{"formula": "non-crystalline InGaZnO4 formed by cooling at 270 kelvin per picosecond", "case": "O atom (bonded to 1 In, 1 Ga and 2 Zn; 2.77 Å from the defect) at an O vacancy (charge 0; the missing O was bonded to 1 In and 2 Zn; nearest metals Zn at 1.4 Å, In at 1.7 Å, Zn at 1.8 Å, In at 3.2 Å and Zn at 3.5 Å)", "xc": "r2SCAN meta-GGA", "remark": "not checked against measurements; a learned potential made the glass; the structure isn't a minimum in HSE06; with the core hole its sign may differ", "initial-state O 1s binding-energy shift (relative to its element's mean in the defect-free film) [eV]": 0.46, "initial-state O 1s binding-energy shift (relative to the same atom without the defect) [eV]": 0.11}